DFT results

Crystal	Space group	System	Functional	Remark	Result	measured
La2 N3 Ru1	Immm, #71	C incorporated on the N sublattice (next to 2 Ru), 1-in-15 replacement	PBEsol	-	N(E) within ~0.4 eV of E_F 0.652 states/eV per atom	-
K1 Ni2 P2 Sb2	Immm, #71	-	r²SCAN	-	unit-cell parameter a 6.297 Å; b-axis lattice constant 6.876 Å; c 7.218 Å	-
HgZnSe2	Pna21	(100) surface, 10.7 Å film	r²SCAN	-	valence band maximum below the vacuum level 5.74 eV	-
Al3 Ga1 Pt2 Si2 Sr2	C2, #5	-	r²SCAN	-	atomic volume 19.6 Å3/atom	-
brownmillerite Ca2Al2O5	-	-	r²SCAN	-	ΔH_f -3.35 eV/atom	Ca2Al2O5 (phase not stated): formation enthalpy = -704 kcal/mol (298 K)
delta-MoN	P63mc, #186	Re incorporated on the Mo sublattice (site 1 of 2), 1-in-16 replacement	WC	-	N(E) within ~0.4 eV of E_F 0.376 states/eV per atom	-
Sb6 Se2 Te7	P1, #1	Bi incorporated on the Sb sublattice (site 6 of 6), 1-in-12 replacement	MS0	doubtful: it includes the strain energy of another functional's geometry	substitution energy E_sub -0.20 eV	-
Si1 Ta2	I4/mcm, #140	Pt incorporated on the Si sublattice, 1-in-8 replacement	PBEsol	-	substitution energy E_sub 0.50 eV	-
scheelite-type BaMoO4	-	(001) surface, 12.6 Å thick film	r²SCAN	-	surface energy per unit area 0.43 J/m²	-
Al1 As2 In3 Sb2	Amm2, #38	-	B3PW91	doubtful: the run may have ended in a false, metastable or unconverged electronic or spin state	calculated E_gap 0.31 eV	-
Al2 Hf1 Sc4	R-3m, #166	(0001) surface, 7.3 Å thick film	HSE06	-	electron work function 2.93 eV	-
As1 Rh1 Sc1	P-62m, #189	(10-10) surface, 11.4 Å thick film	r2SCAN+SOC	doubtful: it includes the strain energy of another functional's geometry	surface energy per unit area 1.65 J/m²	-